Simulation summary

formula, symmetry, method, remark, result
AlInAsP, P-4m2, DFT-PBEsol, without LO-TO splitting, highest phonon wavenumber at q = 0 (without LO–TO splitting) 401 cm^-1
Al3AgTi2, Cmmm, HISS, -, lowest zone-center optical phonon frequency (negative if imaginary) 121.8 cm^-1